Calculated properties

transition-state theory on optB88-vdW//r2SCAN+rVV10 run on hexagonal-phase La₂O₃(0001) hydroxylated to 10.0 OH groups/nm², reaction Ru(dmbd)(CO)3 → Ru(dmbd)(CO)2* + CO (Ru(dmbd)(CO)3 = tricarbonyl(2,3-dimethylbutadiene)ruthenium), lateral cell area 1.20 nm², under 10 Pa of gas (remark: not checked against measurements; the slab has a lower form; the surface has many forms, and lower ones may exist) finished: E_a for desorption of the gaseous product (Arrhenius, 250 °C) = 0.21 eV, log10 of the rate coefficient for desorption of the gaseous product in s⁻¹ at 250 °C = 11.8
transition-state theory on optB88-vdW//r2SCAN+rVV10 run on amorphous Si₃N₄ surface with 4.3 NH₂ nm⁻² and 4.3 NH nm⁻², reaction [C8H17O3P]H* + HfCl4 → [C8H17O3P]HfCl3* + HCl at a full inhibitor layer of octylphosphonic acid (bound by OctPO3H2 + NH2* → PC8H18O3* + NH3; 4.3 per nm²), less one molecule per cell,, lateral cell area 1.16 nm², under 10 Pa of gas (remark: not checked against measurements; from a constrained structure, not a true saddle; its edge-sharing tetrahedra may be unusually reactive; one patch of a glass that a learned potential made; the reference layer relaxed to a lower form; the slab has a lower form; the top may be a constrained point on the way into the layer; with estimated vibrations) finished: Arrhenius activation energy of the reaction from the adsorbed state at 250 °C = 0.27 eV, lg(k/s⁻¹) for the reaction starting from the adsorbed state, 250 °C = 9.5, log10 of the reaction probability at 250 °C = -3.3
transition-state theory on optB88-vdW//r2SCAN+rVV10 run on native oxide of molybdenum, modeled as amorphous MoO₃ with 4.1 OH per nm², reaction O-H* + Hf(NMe2)4 → O-Hf(NMe2)3* + HNMe2 (Hf(NMe2)4 = tetrakis(dimethylamido)hafnium) at a full inhibitor layer of bis(dimethylamino)dimethylsilane (bound by SiMe2(NMe2)2 + H* → SiC4H12N* + C2H7N; 2.0 per nm²), less one molecule per cell,, lateral cell area 1.46 nm², under 10 Pa of gas (remark: not checked against measurements; its electronic state is in doubt; one patch of a glass that a learned potential made; with estimated vibrations) finished: E_a for desorption of the gaseous product (Arrhenius, 250 °C) = 1.00 eV, log10 of the rate coefficient for desorption of the gaseous product in s⁻¹ at 250 °C = 9.2
transition-state theory on r2SCAN+rVV10 run on (2×1) oxygen-covered W(110) surface (½ ML in threefold sites), reaction Ru(EtCp)2 → C14H17Ru* + H* (by C-H scission, on the surface's metal atoms; Ru(EtCp)2 = bis(ethylcyclopentadienyl)ruthenium) at a full inhibitor layer of (dimethylamino)trimethylsilane (bound by SiMe3(NMe2) → SiC3H9* + C2H6N*; 1.2 per nm²), lateral cell area 1.70 nm², under 10 Pa of gas (remark: not checked against measurements; with estimated vibrations) finished: Arrhenius activation energy of the reaction from the adsorbed state at 250 °C = 1.30 eV, log10 of the prefactor of the reaction from the adsorbed state in s⁻¹ at 250 °C = 13.5, lg(k/s⁻¹) for the reaction starting from the adsorbed state, 250 °C = 0.9, log10 of the back-reaction rate constant in s⁻¹ at 250 °C = 5.6, log10 of the reaction probability at 250 °C = -7.9